{"compound": "hafnium germanate(1 0 0) surface", "space_group": "I-4m2", "system": "5.7 Å thick", "method": "HSE06@PBE", "theoretical direct gap Eg,dir [eV]": 4.436}
{"compound": "VMoN2", "space_group": "P-3m1", "system": "P substituting for N, 1 in 18", "method": "r2SCAN meta-GGA", "remark": "doubtful: it includes the strain energy of another functional's geometry", "substitution energy E_sub [eV]": 2.91}
{"compound": "In3GaSe3S", "space_group": "P3m1", "system": "Cd replacing In (next to 1 In and 3 S), 16.7% Cd substitution", "method": "PBE+D4", "theoretical ε(lowest unoccupied) − ε(highest occupied) [eV]": 0.000}
{"compound": "LiYHfZr", "space_group": "P3m1", "system": "neutral Li self-interstitial, simulation box of 36 atoms", "method": "DFT (PBEsol)", "remark": "doubtful: the cells may differ in a second way, such as a distortion that only some of them made, so their differences needn't come from the stated change", "DOS within ~0.4 eV of EF [states/eV per atom]": 1.046}
{"compound": "w-aluminum nitride", "system": "Pb replacing Al, biaxial ε∥ = +1% on (0001), 2.78% Pb", "method": "revPBE+D3(BJ)", "total spin magnetic moment of the cell [Bohr magnetons]": 1, "largest local magnetic moment (spin contribution) [Bohr magnetons]": 0.212}
{"compound": "Nb3Ir", "space_group": "Pm-3n", "method": "BLYP", "DOS within ~0.4 eV of EF [states/eV per atom]": 0.808}
{"compound": "silver", "space_group": "Fm-3m", "experiment": "plasma energy 8.88 eV (Drude fit to reflectance)", "method": "DFT (PBEsol)", "DOS within ~0.4 eV of EF [states/eV per atom]": 0.292, "unscreened plasma energy averaged over polarisation directions [eV]": 9.204, "direction-averaged resistivity scaling figure of merit (ρ0λ) [10⁻¹⁶ Ω m²]": 8.369}
{"compound": "Si2GeSn", "space_group": "P3m1", "method": "DFT (PBEsol)", "DOS within ~0.4 eV of EF [states/eV per atom]": 0.103}